First-principles data

crystal; symmetry; case; theory; remark; B_0 [GPa]; observed
CoPd2RuSi8; P2/m; -; PET-OMat-S (machine-learned potential); doubtful: it relaxed to a cell whose proportions differ from the given one's by over 8%; 140; -
Co4TiW; F-43m; -; PET-OMat-S (machine-learned potential); -; 214; -
AsLa; P6_3/mmc; NiAs-type starting geometry; PBE+D3; -; 65; AsLa (Fm-3m): bulk modulus 92 GPa
C3Ge2Si5; Imm2; -; PET-MAD-S 1.6 (machine-learned potential); -; 140; -